Calculations on SnPtYLi in F4̄3m with r2SCAN meta-GGA yield a bulk modulus of 102 GPa.
Calculations on Mo₄WSi₃ in I4/mcm with r2SCAN meta-GGA yield a bulk modulus of 261 GPa.
Calculations on BaCuIn2 in Cmcm with r2SCAN meta-GGA yield a bulk modulus of 43 GPa.
With r2SCAN meta-GGA, we obtain for ScNbMo4 in F-43m a bulk modulus of 200 GPa.